First-principles data

When C replacing O in monoclinic Ga2O3 (charge +4, at a 4-fold site of Ga and a 3-fold site of O, C1 symmetry) is calculated with PBEsol at r2SCAN's lattice (remark: further local modes may be missing), the average C–O bond length (3 bonds of the defect C, 80-site supercell, single k-point) is 1.294 Å.
We ran HSE06 at r2SCAN's lattice on a Na interstitial paired with C replacing Si in α-quartz SiO2 (P3221) (charge +1, C1 symmetry) and found that its average distance between the defect C atom and 3 neighboring O atoms is 1.375 Å.
When Zr replacing Al paired with C replacing Al in corundum (Al2O3) (charge +2, C3 symmetry) is calculated with r²SCAN, the average distance between the defect C atom and 3 neighboring O atoms is 1.298 Å and the total spin magnetic moment is 0 μB.